[PBEsol] 2-atom Mg cluster on the Cu(111) surface, lowest-energy structure found, unreacted with the surface (remark: the same calculation in r2SCAN+rVV10 missed its lab check): binding energy per atom relative to isolated adatoms (positive = bound) = -0.08 eV, E_(N−1) + E1 − EN (adsorbed clusters and isolated adatom) = -0.16 eV, per-atom energy with the bulk metal as zero = -0.15 eV, average binding energy per atom of the supported cluster, free-atom reference (positive = bound) = 1.87 eV
[r²SCAN+rVV10] supported Mo_5 cluster on bare c-TaN(100) with a distorted substrate, lowest-energy structure found, unreacted with the surface (remark: this method missed its lab check; rests on an intact structure that is metastable against reacting with the surface; the slab's magnetism may be an artefact; a soft, vacancy-free slab, unlike the real crystal): binding energy per atom relative to isolated adatoms (positive = bound) = 1.43 eV, per-atom energy with the bulk metal as zero = 1.73 eV, average binding energy per atom of the supported cluster, free-atom reference (positive = bound) = 4.26 eV, energy cost of dividing into two surface-bound clusters with 3 and 2 atoms = 2.58 eV
[RPBE] 3-atom Mo cluster on the Ta(110) surface, lowest-energy structure found, unreacted with the surface (remark: the same calculation in r2SCAN+rVV10 missed its lab check): binding energy per atom relative to isolated adatoms (positive = bound) = 0.32 eV, E_(N−1) + E1 − EN (adsorbed clusters and isolated adatom) = 0.51 eV, per-atom energy with the bulk metal as zero = 0.63 eV, average binding energy per atom of the supported cluster, free-atom reference (positive = bound) = 5.02 eV
[PBEsol] Ru_2/InP(110) (clean surface), lowest-energy isomer located, incl. any surface reaction (remark: the same calculation in r2SCAN+rVV10 missed its lab check; an atom lies within the surface; may include a change of the surface itself; it reacts with the surface, and a lower structure may well be missing): binding energy per atom relative to isolated adatoms (positive = bound) = 0.86 eV
[RPBE] W_5/TiC(100) (clean surface), lowest-energy structure found, unreacted with the surface (remark: the same calculation in r2SCAN+rVV10 missed its lab check): binding energy per atom relative to isolated adatoms (positive = bound) = 1.20 eV, E_(N−1) + E1 − EN (adsorbed clusters and isolated adatom) = 1.35 eV, per-atom energy with the bulk metal as zero = 1.87 eV, average binding energy per atom of the supported cluster, free-atom reference (positive = bound) = 5.78 eV
[r²SCAN+rVV10] 2-atom W cluster on β-Si3N4(0001) with 6.0 Si-H and 6.0 NH per nm², lowest-energy isomer located, incl. any surface reaction (remark: this method missed its lab check; it reacts with the surface, and a lower structure may well be missing): binding energy per atom relative to isolated adatoms (positive = bound) = 2.06 eV, per-atom energy with the bulk metal as zero = 4.30 eV, average binding energy per atom of the supported cluster, free-atom reference (positive = bound) = 4.05 eV
[rev-vdW-DF2] a 4-atom Ni cluster on monolayer h-BN, lowest form found, unreacted with the surface (remark: the same calculation in r2SCAN+rVV10 missed its lab check): binding energy per atom relative to isolated adatoms (positive = bound) = 1.50 eV, E_(N−1) + E1 − EN (adsorbed clusters and isolated adatom) = 2.35 eV, per-atom energy with the bulk metal as zero = 2.24 eV, energy cost of dividing into two surface-bound clusters with 2 and 2 atoms = 3.19 eV
[rev-vdW-DF2] a 3-atom Al cluster on a free monolayer of MoS2, with one top S in 16 missing, lowest form found, unreacted with the surface (remark: the same calculation in r2SCAN+rVV10 missed its lab check; each separated part has a vacancy of its own; a much lower form may have been missed; a cluster changed between flat and heaped in this method; the flat form isn't level): binding energy per atom relative to isolated adatoms (positive = bound) = 0.20 eV, E_(N−1) + E1 − EN (adsorbed clusters and isolated adatom) = 0.05 eV
[PBEsol] Ni_3 supported on non-terminated Ge(100) with a p(2×2) buckled-dimer structure, lowest-energy isomer located, incl. any surface reaction (remark: the same calculation in r2SCAN+rVV10 missed its lab check; an atom lies within the surface; it reacts with the surface, and a lower structure may well be missing): binding energy per atom relative to isolated adatoms (positive = bound) = 0.26 eV, per-atom energy with the bulk metal as zero = 0.39 eV, average binding energy per atom of the supported cluster, free-atom reference (positive = bound) = 5.07 eV
[PBEsol] a 6-atom Ru cluster on Pt(111), lowest form found, unreacted with the surface (remark: the same calculation in r2SCAN+rVV10 missed its lab check): binding energy per atom relative to isolated adatoms (positive = bound) = 1.05 eV, E_(N−1) + E1 − EN (adsorbed clusters and isolated adatom) = 1.49 eV, per-atom energy with the bulk metal as zero = 1.45 eV, average binding energy per atom of the supported cluster, free-atom reference (positive = bound) = 6.32 eV, energy cost of dividing into two surface-bound clusters with 4 and 2 atoms = 1.74 eV, energy cost of dividing into two surface-bound clusters with 3 and 3 atoms = 2.18 eV
[r²SCAN+rVV10] Sn_3 supported on non-terminated Si(100) with a p(2×2) buckled-dimer structure, lowest-energy structure found, unreacted with the surface (remark: this method missed its lab check; may include a change of the surface itself): binding energy per atom relative to isolated adatoms (positive = bound) = 0.35 eV, E_(N−1) + E1 − EN (adsorbed clusters and isolated adatom) = 0.48 eV
[r²SCAN+rVV10] 2-atom Nb cluster on the Ru(0001) surface, lowest-energy structure found, unreacted with the surface (remark: this method missed its lab check): binding energy per atom relative to isolated adatoms (positive = bound) = -0.10 eV, E_(N−1) + E1 − EN (adsorbed clusters and isolated adatom) = -0.21 eV, per-atom energy with the bulk metal as zero = 0.00 eV, average binding energy per atom of the supported cluster, free-atom reference (positive = bound) = 6.76 eV
[r²SCAN+rVV10] a 4-atom Au cluster on bare AlN(10-10), lowest form found, unreacted with the surface (remark: this method missed its lab check; a larger cell may hold a lower, longer shape): binding energy per atom relative to isolated adatoms (positive = bound) = 0.72 eV, E_(N−1) + E1 − EN (adsorbed clusters and isolated adatom) = 1.08 eV, per-atom energy with the bulk metal as zero = 0.66 eV, average binding energy per atom of the supported cluster, free-atom reference (positive = bound) = 3.15 eV, energy cost of dividing into two surface-bound clusters with 2 and 2 atoms = 0.45 eV
[r²SCAN+rVV10] Al_2/MgO(100) (clean surface), lowest-energy structure found, unreacted with the surface (remark: this method missed its lab check): binding energy per atom relative to isolated adatoms (positive = bound) = 0.66 eV, E_(N−1) + E1 − EN (adsorbed clusters and isolated adatom) = 1.31 eV, per-atom energy with the bulk metal as zero = 1.61 eV, average binding energy per atom of the supported cluster, free-atom reference (positive = bound) = 2.13 eV
[RPBE] 3-atom W cluster on bare NiSi(010), in the setting Pnma, whose b is the shortest axis, lowest-energy isomer located, incl. any surface reaction (remark: the same calculation in r2SCAN+rVV10 missed its lab check; may include a change of the surface itself; it reacts with the surface, and a lower structure may well be missing; the thin slab distorts; the surface is metastable, as it has a lower form): binding energy per atom relative to isolated adatoms (positive = bound) = 0.59 eV, per-atom energy with the bulk metal as zero = 0.74 eV, average binding energy per atom of the supported cluster, free-atom reference (positive = bound) = 6.92 eV
[PBEsol] a 4-atom W cluster on bare TiN(100), lowest form found, unreacted with the surface (remark: the same calculation in r2SCAN+rVV10 missed its lab check): binding energy per atom relative to isolated adatoms (positive = bound) = 2.56 eV, E_(N−1) + E1 − EN (adsorbed clusters and isolated adatom) = 4.47 eV, per-atom energy with the bulk metal as zero = 2.54 eV, average binding energy per atom of the supported cluster, free-atom reference (positive = bound) = 6.61 eV, energy cost of dividing into two surface-bound clusters with 2 and 2 atoms = 4.04 eV
[r²SCAN+rVV10] 5-atom tungsten nucleus on the surface of monolayer WSe2, lowest-energy structure found, unreacted with the surface (remark: this method missed its lab check; rests on an intact structure that is metastable against reacting with the surface): binding energy per atom relative to isolated adatoms (positive = bound) = 3.31 eV, E_(N−1) + E1 − EN (adsorbed clusters and isolated adatom) = 4.61 eV, energy cost of dividing into two surface-bound clusters with 3 and 2 atoms = 6.43 eV
[PBEsol] Au_5/GaAs(110) (clean surface), lowest-energy structure found, unreacted with the surface (remark: the same calculation in r2SCAN+rVV10 missed its lab check; may include a change of the surface itself; a larger cell may hold a lower, longer shape; the flat form isn't level): binding energy per atom relative to isolated adatoms (positive = bound) = 0.54 eV, E_(N−1) + E1 − EN (adsorbed clusters and isolated adatom) = 0.45 eV, per-atom energy with the bulk metal as zero = 0.69 eV, average binding energy per atom of the supported cluster, free-atom reference (positive = bound) = 3.04 eV, energy cost of dividing into two surface-bound clusters with 3 and 2 atoms = -0.25 eV
[r²SCAN+rVV10] Co_2 on α-cristobalite SiO2(101) with 4.9 F/nm², lowest-energy structure found, unreacted with the surface (remark: this method missed its lab check; the flat form isn't level): binding energy per atom relative to isolated adatoms (positive = bound) = 1.16 eV, E_(N−1) + E1 − EN (adsorbed clusters and isolated adatom) = 2.32 eV, average binding energy per atom of the supported cluster, free-atom reference (positive = bound) = 1.44 eV
[HSE06+D3(BJ)//r²SCAN+rVV10] Ru6 adsorbed on clean wurtzite ZnO(10-10), lowest-energy structure found, unreacted with the surface (remark: the same calculation in r2SCAN+rVV10 missed its lab check; rests on an intact structure that is metastable against reacting with the surface; the program warned about an electronic state): binding energy per atom relative to isolated adatoms (positive = bound) = 1.68 eV, energy cost of dividing into two surface-bound clusters with 4 and 2 atoms = 2.72 eV
[RPBE] a 2-atom Au cluster on bare TaC(100), lowest form found, unreacted with the surface (remark: the same calculation in r2SCAN+rVV10 missed its lab check): binding energy per atom relative to isolated adatoms (positive = bound) = 0.04 eV, E_(N−1) + E1 − EN (adsorbed clusters and isolated adatom) = 0.07 eV, per-atom energy with the bulk metal as zero = 0.35 eV, average binding energy per atom of the supported cluster, free-atom reference (positive = bound) = 2.11 eV
[r²SCAN+rVV10] 6-atom antimony nucleus on the surface of monolayer WS2, lowest-energy structure found, unreacted with the surface (remark: this method missed its lab check): binding energy per atom relative to isolated adatoms (positive = bound) = 2.12 eV, E_(N−1) + E1 − EN (adsorbed clusters and isolated adatom) = 2.58 eV, average binding energy per atom of the supported cluster, free-atom reference (positive = bound) = 2.36 eV, energy cost of dividing into two surface-bound clusters with 4 and 2 atoms = 1.35 eV, energy cost of dividing into two surface-bound clusters with 3 and 3 atoms = 2.59 eV
[PBEsol] Al_4/hydroxylated α-Al2O3(0001) with 15.3 μ-OH per nm², lowest-energy structure found, unreacted with the surface (remark: the same calculation in r2SCAN+rVV10 missed its lab check; may include a change of the surface itself; a cluster changed between flat and heaped in this method; the flat form isn't level): binding energy per atom relative to isolated adatoms (positive = bound) = 1.02 eV, per-atom energy with the bulk metal as zero = 1.47 eV, average binding energy per atom of the supported cluster, free-atom reference (positive = bound) = 2.34 eV, energy cost of dividing into two surface-bound clusters with 2 and 2 atoms = 2.80 eV
[PBEsol] supported Ir cluster (3 atoms) on clean TiO2(110) in the rutile structure, lowest-energy structure found, unreacted with the surface (remark: the same calculation in r2SCAN+rVV10 missed its lab check; depends on the slab's thickness): binding energy per atom relative to isolated adatoms (positive = bound) = 1.93 eV, E_(N−1) + E1 − EN (adsorbed clusters and isolated adatom) = 2.87 eV, per-atom energy with the bulk metal as zero = 3.19 eV, average binding energy per atom of the supported cluster, free-atom reference (positive = bound) = 5.19 eV
[PBEsol] 5-atom Cu nanocluster on a single-layer 1T-SnS2 nanosheet, lowest-energy structure found, unreacted with the surface (remark: the same calculation in r2SCAN+rVV10 missed its lab check; rests on an intact structure that is metastable against reacting with the surface): binding energy per atom relative to isolated adatoms (positive = bound) = -0.30 eV, E_(N−1) + E1 − EN (adsorbed clusters and isolated adatom) = 0.21 eV, per-atom energy with the bulk metal as zero = 1.02 eV, average binding energy per atom of the supported cluster, free-atom reference (positive = bound) = 3.05 eV
[RPBE] a 4-atom Ni cluster on bare β-Mo2N(001), lowest form found, unreacted with the surface (remark: the same calculation in r2SCAN+rVV10 missed its lab check): binding energy per atom relative to isolated adatoms (positive = bound) = 0.14 eV, per-atom energy with the bulk metal as zero = 0.47 eV, average binding energy per atom of the supported cluster, free-atom reference (positive = bound) = 3.66 eV, energy cost of dividing into two surface-bound clusters with 2 and 2 atoms = 1.14 eV
[r²SCAN+rVV10] 2-atom Pd cluster on the Mo(110) surface, lowest-energy structure found, unreacted with the surface (remark: this method missed its lab check): binding energy per atom relative to isolated adatoms (positive = bound) = 0.06 eV, E_(N−1) + E1 − EN (adsorbed clusters and isolated adatom) = 0.12 eV, average binding energy per atom of the supported cluster, free-atom reference (positive = bound) = 4.87 eV
[r²SCAN+rVV10] 4-atom W cluster on the Rh(111) surface, lowest-energy structure found, unreacted with the surface (remark: this method missed its lab check; the slab's magnetism may be an artefact): binding energy per atom relative to isolated adatoms (positive = bound) = 0.35 eV, E_(N−1) + E1 − EN (adsorbed clusters and isolated adatom) = 0.58 eV, per-atom energy with the bulk metal as zero = 1.63 eV, average binding energy per atom of the supported cluster, free-atom reference (positive = bound) = 6.72 eV, energy cost of dividing into two surface-bound clusters with 2 and 2 atoms = 1.79 eV
[RPBE] Mo_3/NiAl(110) (clean surface), lowest-energy structure found, unreacted with the surface (remark: the same calculation in r2SCAN+rVV10 missed its lab check; rests on an intact structure that is metastable against reacting with the surface): binding energy per atom relative to isolated adatoms (positive = bound) = 1.50 eV, E_(N−1) + E1 − EN (adsorbed clusters and isolated adatom) = 2.12 eV, per-atom energy with the bulk metal as zero = 1.75 eV, average binding energy per atom of the supported cluster, free-atom reference (positive = bound) = 3.90 eV
[PBEsol] a 3-atom Cu cluster on W(110), with half a layer of O in threefold hollows (2×1), lowest form found, unreacted with the surface (remark: the same calculation in r2SCAN+rVV10 missed its lab check): binding energy per atom relative to isolated adatoms (positive = bound) = 0.24 eV, E_(N−1) + E1 − EN (adsorbed clusters and isolated adatom) = 0.38 eV, per-atom energy with the bulk metal as zero = 0.65 eV, average binding energy per atom of the supported cluster, free-atom reference (positive = bound) = 3.42 eV
[RPBE] 5-atom Ag cluster on the Ag(111) surface, lowest-energy structure found, unreacted with the surface (remark: the same calculation in r2SCAN+rVV10 missed its lab check): binding energy per atom relative to isolated adatoms (positive = bound) = 0.16 eV, E_(N−1) + E1 − EN (adsorbed clusters and isolated adatom) = 0.28 eV, per-atom energy with the bulk metal as zero = 0.32 eV, average binding energy per atom of the supported cluster, free-atom reference (positive = bound) = 1.70 eV, energy cost of dividing into two surface-bound clusters with 3 and 2 atoms = 0.52 eV
[PBEsol] a 3-atom Sn cluster on bare GaN(10-10), lowest form found, unreacted with the surface (remark: the same calculation in r2SCAN+rVV10 missed its lab check): binding energy per atom relative to isolated adatoms (positive = bound) = 0.58 eV, E_(N−1) + E1 − EN (adsorbed clusters and isolated adatom) = 0.96 eV